Calculated properties

the gas-phase dissociation Te(OiPr)2 → Te(OiPr) + OiPr was studied in r2SCAN-D4//ωB97X-D3(BJ) (remark: not checked against measurements), where its energy required to break the bond at T = 0 K equals 2.28 eV. Within rev-vdW-DF2//r2SCAN+rVV10, the reaction Mg* + dmpe(g) → Mg(dmpe)* (dmpe = 1,2-bis(dimethylphosphino)ethane) at a top Mg atom (originally bonded to 5 Cl) on MgCl2(10-14) (1.56 nm² cell) (remark: not checked against measurements) is found to have a ΔE_rxn for the ligand-uptake step of -1.68 eV. Be on Ga's site next to Si on Ga's site in beta-Ga2O3 (C2/m) (charge +1, spin 1/2, on the Ga site with 4 O at a mean 1.84 Å and the Ga site with 4 O at a mean 1.84 Å, about Cs symmetry, nucleus: Ga with 4 O at 1.83 to 1.89 Å, 4.37 Å from the atom with the most spin) was studied in hybrid DFT (HSE06), where its ⁶⁹Ga quadrupole coupling constant equals 20.1 MHz, its ηQ equals 0.51 and its net spin within the atom's Voronoi cell equals 0.000 electrons. A Zn atom (bonded to 4 O at 1.90 to 2.07 Å) in In-Ga-Zn oxide (amorphous, 1:1:2 metal atomic ratio) (melt-quench model no. 8, without defects) was studied in DFT (r2SCAN) (remark: such values missed their lab check; a learned potential made the glass), where its C_Q (e²qQ/h) of ⁶⁷Zn equals 23.5 MHz and its asymmetry parameter η of the electric field gradient tensor equals 0.81.